Simulation summary

| Formula | Space group | Theory | Remark | Result |
|---|---|---|---|---|
| rhombohedral Sc2MoAl3 intermetallic | No. 166 | r2SCAN | - | density 4.08 g/cm³; energy above competing phases -6 meV/atom; cohesive energy 4.54 eV/atom; states at Fermi level 0.52 per eV per atom |
| ZnCr2O4(111) on top of WSe2(0001) | - | r²SCAN+rVV10 with HSE06 band edges | - | valence offset (film less substrate) -1.44 eV; conduction offset (film less substrate) 1.40 eV |
| In(101) on CoB(210) | - | r²SCAN+rVV10 | - | work of separation 2.18 J/m²; shortest distance across 2.39 Å; contact potential -1.38 eV |
| Ta2Ni(211)/Li2CN2(213) interface | - | r²SCAN+rVV10 with HSE06 band edges | this method failed a lab check: a barrier's change between two metals on one substrate | electron barrier 1.86 eV; hole barrier 3.06 eV |
| AlB2(10-12) on BiCuS2(001) | - | r²SCAN+rVV10 | - | shortest distance across 2.07 Å; interface dipole -1.19 eV |
| Pt(111) on Si(111) | - | r²SCAN+rVV10 | this method failed a lab check: work of separation | work of separation 3.99 J/m² |
| Au3Pd deposited on a-ZrO2 | - | r2SCAN | a learned potential made the glass | work function of the parted electrode 5.20 eV; unrelaxed work of separation 0.659 J/m² |
| rhombohedral LaAlO3(11-20) on AlInAs2(100) [zincblende (110)] | - | r²SCAN+rVV10 | - | work of separation 1.20 J/m²; shortest distance across 1.79 Å; interface dipole -1.09 eV |